{"compound": "CaLa4Te5", "space_group": "I4/mmm", "system": "neutral antisite lanthanum on the tellurium sublattice (next to 4 Ca and 2 La), 50-atom host supercell, chemical potentials taken from the elemental phases", "method": "hybrid DFT (HSE06)", "remark": "doubtful: it includes the strain energy of another functional's geometry", "formation enthalpy [eV]": 6.31}